DFT results

Within RPBE on rescaled rev-vdW-DF2 geometries, Al/Ni-terminated NiAl(110) with one Al atom 4.2 Å below the surface replaced by Cl (remark: the same calculation in rev-vdW-DF2 missed its lab check on pure metals) is found to have a formation energy of substitutional Cl on the Al site relative to HCl(g) − 1/2 H₂(g) and Al(s) of 4.82 eV.
Within PBEsol on r²SCAN+rVV10 geometries, perovskite BaTiO₃ with 1 Ba substituting for Ti and 1 O vacancy per 8 formula units (minimum-energy configuration among those sampled, fully optimized, Cm symmetry, a ≤ b ≤ c in pseudocubic notation) (remark: not checked against measurements) is found to have an average Born effective charge of O along the a axis of -2.65 e, a ⟨Z*bb⟩ of O of -2.65 e and a mean Born effective charge Z*cc of O of -2.41 e.
Within RPBE//rev-vdW-DF2, the reaction cyclo[CCCHCHCH]* → CHCHCHCC* on Ni-terminated δ-Ni2Si(100) (axes b < a < c) (remark: not checked against measurements) is found to have a reaction energy with each species adsorbed separately of 0.89 eV.
gaseous ZnCl(NMe2) (name: chloro(dimethylamido)zinc) was studied in binary-encounter-Bethe (BEB) theory on Hartree-Fock orbitals with an ωB97M-V threshold (remark: not checked against measurements), where its total EI cross section (70 eV) equals 13.4 Å², its total EI cross section (100 eV) equals 13.2 Å², its total EI cross section (200 eV) equals 10.8 Å², its total EI cross section (500 eV) equals 6.62 Å² and its total EI cross section (1000 eV) equals 4.13 Å².
Within transition-state theory on r²SCAN+rVV10, the reaction [C5H9O2]* + Ru(tmm)(CO)3 → [C5H9O2]Ru(tmm)(CO)2* + CO (Ru(tmm)(CO)3 = tricarbonyl(trimethylenemethane)ruthenium) at a full inhibitor layer of pivalic acid (bound by tBuCOOH + OH* → C5H9O2* + H2O; 0.7 per nm²) on methylated amorphous SiO₂ with 2.8 Si-CH₃/nm² and 1.4 OH/nm² (model of SiOCH) (lateral cell area 1.45 nm², under 10 Pa of gas) (remark: not checked against measurements; an unconfirmed saddle; one patch of a glass that a learned potential made; the slab may have a lower form; with estimated vibrations) is found to have a log10(A / s⁻¹) for the reaction from the adsorbed state at 250 °C of 13.1 and a base-10 logarithm of the unimolecular rate constant from the adsorbed state in s⁻¹ at 250 °C of -7.7.
The reaction N-H* + HfCl4 → N-HfCl3* + HCl at a full inhibitor layer of butanal (bound by butanal → C4H8O*; 0.9 per nm²) on amorphous Si3N4 with 4.3 NH2 and 4.3 NH per nm² (1.16 nm² cell) was studied in ωB97M-V//r²SCAN+rVV10 (remark: not checked against measurements; its edge-sharing tetrahedra may be unusually reactive; one patch of a glass that a learned potential made; the slab has a lower form), where its energy of the adsorbed products relative to the separated reactants equals -1.29 eV and its ΔE, separated reactants → separated products equals -0.97 eV.
H_{O} in hafnon (HfSiO₄) was studied in r²SCAN with HSE06 band edges (remark: the carriers may be the host's own; a further charge may be stable; this method missed its lab check), where its most positive thermodynamically stable charge state equals 1 e and its lowest value of q among the stable charge states equals -1 e.
Within r²SCAN+rVV10, tricarbonyl(2,3-dimethylbutadiene)ruthenium adsorbed on a full inhibitor layer of 3-hexyne (bound by hexyne → C6H9* + ½ H2; 2.8 per nm²) on bare TiN(100) slab (surface cell area 1.78 nm²) (remark: its electronic state is in doubt) is found to have a d_min(O_molecule–Ti_surface) of 2.51 Å, a vertical distance of the precursor's Ru above the undisturbed layer's highest heavy atom of 0.5 Å and a net QTAIM (Bader) charge of the adsorbed species of -0.04 e.